Simulation summary

| Compound | Symmetry | Case | Method | Remark | Result |
|---|---|---|---|---|---|
| Sn4S5 | I4/m, #87 | (110)-plane biaxial strain: +2.4% | vdW-DF3-opt2 | - | density of electronic states g(E) within roughly 0.2 eV on either side of the Fermi level 0.461 states/eV per atom; strain energy 6.849 meV atom⁻¹; mean biaxial stress (tension positive) 1.904 GPa |
| PdZn7 | Fm-3m | - | SG4 | - | density of electronic states g(E) within roughly 0.2 eV on either side of the Fermi level 0.233 states/eV per atom |
| TaNbCo3Cu | R3m, #160 | (0001)-plane biaxial strain: +1.5% | r2SCAN meta-GGA | - | density of electronic states g(E) within roughly 0.2 eV on either side of the Fermi level 1.030 states/eV per atom; strain energy 7.634 meV atom⁻¹; mean biaxial stress (tension positive) 6.349 GPa |
| ZrSi2Ge | I4/mmm | on the lattice of ZrGa2Ge | rev-vdW-DF2 | - | density of electronic states g(E) within roughly 0.2 eV on either side of the Fermi level 0.549 states/eV per atom; average electron speed at the Fermi level 5.689 10⁵ m/s |
| InAl2AsBi2 | P3m1, #156 | in the InAl2AsSb2 lattice | DFT-LDA | - | density of electronic states g(E) within roughly 0.2 eV on either side of the Fermi level 0.073 states/eV per atom |
| NbCu3 | I4/mmm, #139 | in the NbAl3 lattice | DFT (PBEsol) | - | density of electronic states g(E) within roughly 0.2 eV on either side of the Fermi level 1.099 states/eV per atom; average electron speed at the Fermi level 2.545 10⁵ m/s |
| PdAl2 | Fm-3m, #225 | [110]–[001] shear strain: +4.5% | HSE06 hybrid DFT | - | density of electronic states g(E) within roughly 0.2 eV on either side of the Fermi level 0.327 states/eV per atom; average electron speed at the Fermi level 12.32 10⁵ m/s; strain energy 5.241 meV atom⁻¹; τ 1.979 GPa |
| Zr2RhP | Amm2 | on the lattice of Zr2NiP | HSE06 hybrid DFT | - | density of electronic states g(E) within roughly 0.2 eV on either side of the Fermi level 0.578 states/eV per atom; average electron speed at the Fermi level 4.350 10⁵ m/s |
| Hg3SnSeTe3 | P4/mmm, #123 | in the Pb3SnSeTe3 lattice | DFT-LDA | - | density of electronic states g(E) within roughly 0.2 eV on either side of the Fermi level 0.603 states/eV per atom |
| NiAg5 | Cmmm, #65 | - | DFT (PBEsol) | - | density of electronic states g(E) within roughly 0.2 eV on either side of the Fermi level 0.389 states/eV per atom |
| ZnNS3 | C2/m | - | TASK | - | density of electronic states g(E) within roughly 0.2 eV on either side of the Fermi level 0.096 states/eV per atom |
| NbRu2Pt | P4/mmm, #123 | [100]–[001] shear strain: +3.38% | LAK | - | density of electronic states g(E) within roughly 0.2 eV on either side of the Fermi level 0.716 states/eV per atom; average electron speed at the Fermi level 4.775 10⁵ m/s; strain energy 10.69 meV atom⁻¹; τ 6.639 GPa |
| PtPd | P-6m2, #187 | - | SOGGA | - | density of electronic states g(E) within roughly 0.2 eV on either side of the Fermi level 1.990 states/eV per atom; average electron speed at the Fermi level 2.815 10⁵ m/s; direction-averaged Drude plasma frequency 6.488 eV; ħω_p,ab 7.134 eV; Drude plasma frequency for light polarized along c 4.949 eV; orientation-averaged ρλ product 4.697 10⁻¹⁶ Ω m² |
| Hf4VRu | P4/mmm, #123 | - | r2SCAN+SOC | not the ground state | density of electronic states g(E) within roughly 0.2 eV on either side of the Fermi level 0.849 states/eV per atom; highest spin magnetic moment among all atomic sites 2.149 μ_B; maximum absolute local orbital moment 0.077 μ_B |
| Zr2Co2FeNi | C2/m | - | optB86b-vdW | - | density of electronic states g(E) within roughly 0.2 eV on either side of the Fermi level 0.971 states/eV per atom; spin polarization near the Fermi level -23.09 %; highest spin magnetic moment among all atomic sites 1.792 μ_B |
| Y2Ni2Ga | Immm | - | HSE06 hybrid DFT | - | density of electronic states g(E) within roughly 0.2 eV on either side of the Fermi level 0.442 states/eV per atom |
| CaZnSi | P4/nmm, #129 | - | r2SCAN meta-GGA | - | density of electronic states g(E) within roughly 0.2 eV on either side of the Fermi level 0.150 states/eV per atom; direction-averaged Drude plasma frequency 2.216 eV; ħω_p,ab 2.687 eV; Drude plasma frequency for light polarized along c 0.543 eV; orientation-averaged ρλ product 67.14 10⁻¹⁶ Ω m²; product of resistivity and electron mean free path in the ab plane 46.87 10⁻¹⁶ Ω m² |
| Nb2CN | Pmma | - | rMS-RPBEl | - | density of electronic states g(E) within roughly 0.2 eV on either side of the Fermi level 0.458 states/eV per atom |
| MgLaZn2In | I-4m2, #119 | - | HISS | - | density of electronic states g(E) within roughly 0.2 eV on either side of the Fermi level 0.443 states/eV per atom |
| AuTe2S | Cm | - | DFT (PBEsol) | - | density of electronic states g(E) within roughly 0.2 eV on either side of the Fermi level 0.387 states/eV per atom; average electron speed at the Fermi level 6.033 10⁵ m/s; Hill shear modulus 11.99 GPa; aggregate Young's modulus Y (VRH) 32.76 GPa; direction-averaged Drude plasma frequency 4.287 eV; orientation-averaged ρλ product 19.69 10⁻¹⁶ Ω m² |
| NiCu3 | I4/mmm, #139 | - | HSE06 hybrid DFT | - | density of electronic states g(E) within roughly 0.2 eV on either side of the Fermi level 0.275 states/eV per atom; average electron speed at the Fermi level 9.057 10⁵ m/s |
| BSi2Sb | I-42d, #122 | - | TASK | - | density of electronic states g(E) within roughly 0.2 eV on either side of the Fermi level 0.027 states/eV per atom |
| Ti3S2Se4 | P-3m1 | - | r2SCAN meta-GGA | - | density of electronic states g(E) within roughly 0.2 eV on either side of the Fermi level 0.201 states/eV per atom |
| NbSi2 | Cmcm, #63 | (001)-plane biaxial strain: -1.2% | DFT (PBEsol) | - | density of electronic states g(E) within roughly 0.2 eV on either side of the Fermi level 0.439 states/eV per atom; strain energy 3.717 meV atom⁻¹; mean biaxial stress (tension positive) -3.326 GPa |